| compound | space group | case | theory | remark | result |
|---|---|---|---|---|---|
| diamond cubic Si | Fd-3m | Nb on Si's site, charge 0, spin 1/2, about D2d symmetry, nucleus: Nb with 4 Si at 2.51 to 2.52 Å, part of the defect and with the most spin | DD-PBE0 on HSE06 geometries | - | Voronoi spin population of the atom 0.752 electrons |
| alpha-quartz SiO₂ | P3₂21, #154 | (C_{Si}–Ge_{Si}) defect complex, charge -1, spin 1/2, about C1 symmetry, nucleus: C with 4 O at 1.32 to 1.42 Å, part of the defect, 2.9 Å from the atom with the most spin | r2SCAN on HSE06 geometries | this charge is never the stable one | Voronoi spin population of the atom 0.004 electrons |
| 4H-SiC | P63mc | Mg on Si's site next to a vacancy of C, 4H polytype, charge +1, spin 1/2, on the hexagonal site of Si and the quasi-cubic site of C, about C1 symmetry, nucleus: Si with 4 C at 1.85 to 1.89 Å, 1.85 Å from the atom with the most spin, mean of 2 alike | r2SCAN on HSE06 geometries | - | Voronoi spin population of the atom 0.004 electrons |
| beta-Si₃N₄ | - | (O_{N}–V_{N}) defect complex, charge +1, spin 1/2, on the N site with 3 Si at a mean 1.73 Å and the N site with 3 Si at a mean 1.74 Å, about Cs symmetry, nucleus: Si with 2 N at 1.76 Å, with the most spin | hybrid DFT (HSE06) | this charge is never the stable one | Voronoi spin population of the atom 0.230 electrons; atomic s spin population ρs (PAW sphere) -0.005 electrons; p contribution to the site's PAW-sphere spin magnetisation 0.081 electrons; d contribution to the site's PAW-sphere spin magnetisation 0.019 electrons |
| ferroelectric orthorhombic HfO₂ | - | Si_{Hf}, charge -1, spin 1/2, about C1 symmetry, nucleus: Si with 3 O at 1.68 to 1.71 Å, part of the defect and with the most spin | DD-PBE0 on HSE06 geometries | the electron may be partly the host's own | Voronoi spin population of the atom 0.596 electrons |